CuNbO3F [No. 2] by r²SCAN+U -> maximum atomic magnetic moment μ_max 0.75 Bohr magnetons, magnetization 0.00 T, magnetic energy difference ΔE = E_other − EFM (lowest-energy other order) -5 meV per magnetic atom
NpPt2Zn4 [No. 136] by r2SCAN (remark: the magnetic order is undecided) -> maximum atomic magnetic moment μ_max 3.72 Bohr magnetons, magnetization 0.40 T, unsigned degree of spin polarisation at EF 13 %, magnetic energy difference ΔE = E_other − EFM (lowest-energy other order) 2 meV per magnetic atom
Rb8Li8Mg7VO16 [No. 1] by r2SCAN -> maximum atomic magnetic moment μ_max 1.66 Bohr magnetons, magnetization 0.00 T, magnetic energy difference ΔE = E_other − EFM (lowest-energy other order) -3 meV per magnetic atom
PbMnTeO6 [P312] by r²SCAN+U -> maximum atomic magnetic moment μ_max 2.63 Bohr magnetons, magnetization 0.00 T, magnetic energy difference ΔE = E_other − EFM (lowest-energy other order) -4 meV per magnetic atom